DFT results

Compound, Space group, Case, Theory, IP [eV]
Sr4SbBr5, C2/m, "(010) surface, 9.2 Å film", HSE06, 4.14
rhombohedral Th₂S₂SeH₂, R3̄m, "sheet, 3 layers thick", TASK, 7.60
Mg3BN3, P4/mmm, "(110) surface, 6.5 Å film", BLYP, 3.64
orthorhombic Ba₂PbF₆, Immm, "(001) slab, d_slab = 6.4 Å", HISS, 6.66